{"compound": "gas-phase dissociative electron attachment e⁻ + AlH(tBu) → Al(tBu) + H⁻", "method": "CCSD(T)//ωB97X-D3(BJ)", "remark": "not checked against measurements", "Eth (thermochemical, 0 K) [eV]": 1.24}
{"compound": "ion-pair production in the gas phase (e + Co(CO)(NO)(PF3) → Co(CO)(PF3)⁺ + NO⁻ + e)", "method": "ωB97M-V//ωB97X-D3(BJ)", "remark": "not checked against measurements; spin-contaminated", "Eth (thermochemical, 0 K) [eV]": 8.15}
{"compound": "gas-phase ion-pair formation e⁻ + ZrH(NHMe)3 → Zr(NHMe)3⁺ + H⁻ + e⁻", "method": "r2SCAN-D4//ωB97X-D3(BJ)", "remark": "not checked against measurements", "Eth (thermochemical, 0 K) [eV]": 7.73}
{"compound": "the gas-phase dissociative electron attachment e⁻ + YS → Y + S⁻", "method": "ωB97M-V//ωB97X-D3(BJ)", "remark": "not checked against measurements; an atom's spin-orbit lowering may be too small", "Eth (thermochemical, 0 K) [eV]": 3.00}
{"compound": "dissociative electron attachment to gas-phase Mo(C2H4)(CO)2 producing Mo(C2H4)(CO)⁻ and CO", "method": "PBE0-D3(BJ)//ωB97X-D3(BJ)", "remark": "not checked against measurements; a ground state's spin is unsure", "Eth (thermochemical, 0 K) [eV]": 1.44}
{"compound": "gas-phase dissociative ionization e⁻ + Ru(Me-amd)2(CO) → Ru(Me-amd)(CO)⁺ + Me-amd + 2 e⁻", "system": "Me-amd: N,N'-dimethylacetamidinato", "method": "ωB97M-V//ωB97X-D3(BJ)", "remark": "not checked against measurements", "Eth (thermochemical, 0 K) [eV]": 9.99}
{"compound": "gas-phase ion-pair formation e⁻ + Mo(NtBu)(OH)2 → Mo(NtBu)(OH)⁺ + OH⁻ + e⁻", "method": "ωB97M-V//ωB97X-D3(BJ)", "remark": "not checked against measurements; a ground state's spin is unsure", "Eth (thermochemical, 0 K) [eV]": 9.55}
{"compound": "the gas-phase dissociative electron attachment e⁻ + TiBr2 → TiBr⁻ + Br", "method": "ωB97M-V//ωB97X-D3(BJ)", "remark": "not checked against measurements", "Eth (thermochemical, 0 K) [eV]": 3.07}
{"compound": "electron-impact ion-pair formation from gas-phase PH2(SH) giving PH(SH)⁺ and H⁻", "method": "ωB97M-V//ωB97X-D3(BJ)", "remark": "not checked against measurements", "Eth (thermochemical, 0 K) [eV]": 10.48}
{"compound": "the gas-phase dissociative ionization e⁻ + TaEtCl2 → TaEtCl + Cl⁺ + 2 e⁻", "method": "r2SCAN-D4//ωB97X-D3(BJ)", "remark": "not checked against measurements; a ground state's spin is unsure", "Eth (thermochemical, 0 K) [eV]": 17.88}
{"compound": "electron-impact polar dissociation of TeF gas to F⁻ + Te⁺", "method": "PBE0-D3(BJ)//ωB97X-D3(BJ)", "remark": "not checked against measurements", "Eth (thermochemical, 0 K) [eV]": 9.20}
{"compound": "the gas-phase ion-pair formation e⁻ + nPrOH → C2H5⁻ + CH2OH⁺ + e⁻", "system": "parent molecule: 1-propanol", "method": "B2GP-PLYP-D3(BJ)//ωB97X-D3(BJ)", "remark": "not checked against measurements", "Eth (thermochemical, 0 K) [eV]": 11.38}
{"compound": "gas-phase dissociative electron attachment e⁻ + Zn(OEt)2 → Zn(OEt) + OEt⁻", "method": "r2SCAN-D4//ωB97X-D3(BJ)", "remark": "not checked against measurements", "Eth (thermochemical, 0 K) [eV]": 1.85}
{"compound": "gas-phase dissociative electron attachment e⁻ + nBuSH → CH3CH2CH2CHSH⁻ + H", "system": "parent molecule: 1-butanethiol", "method": "ωB97M-V//ωB97X-D3(BJ)", "remark": "not checked against measurements", "Eth (thermochemical, 0 K) [eV]": 3.35}
{"compound": "Ag–I bond cleavage on electron attachment to gas-phase AgI giving I⁻ and neutral Ag", "method": "CCSD(T)//ωB97X-D3(BJ)", "remark": "not checked against measurements", "Eth (thermochemical, 0 K) [eV]": -0.59}
{"compound": "gas-phase ion-pair formation e⁻ + SiH(NMe2)2 → Si(NMe2)2⁺ + H⁻ + e⁻", "method": "r2SCAN-D4//ωB97X-D3(BJ)", "remark": "not checked against measurements", "Eth (thermochemical, 0 K) [eV]": 8.60}